First-principles data

1. ZrTaC₂ (P3m1, trigonal), neutral Zr-site vacancy (site 2 of 3), 36-atom cell: HSE06 DOS near E_F (about ±0.4 eV) 0.221 states/eV per atom
2. Fe9Al2Ga (Immm): PBEsol crystal density 7.634 g/cm3, nearest-neighbor distance averaged over all atoms 2.447 Å, lattice parameter a 4.004 Å, unit cell dimension b 5.664 Å, c-axis lattice parameter 12.02 Å, avg. distance from Ga to its 8 NNs 2.449 Å